First-principles data

rVV10 gives a Ti atom occupying a Nb lattice site in Nb$_{2}$PdS$_{6}$ [C2/m, No. 12] (1 out of 6) a density of states within about 0.4 eV of the Fermi level of 0.231 states/eV per atom. r2SCAN predicts that the (10-10) face of MoSb$_{2}$Y$_{6}$ [P-62m, No. 189] (7.0 Å thick) has a density of states within about 0.2 eV of the Fermi level of 0.566 states/eV per atom. r2SCAN+D4 predicts that LaSi$_{2}$SrZn$_{2}$ [P-3m1, No. 164] has a calculated band gap of 0.00 eV. PBEsol gives a neutral Ge interstitial in La5Ge2Sb [Fmmm] (32-atom cell, from the pure elements) a defect formation energy of -0.22 eV.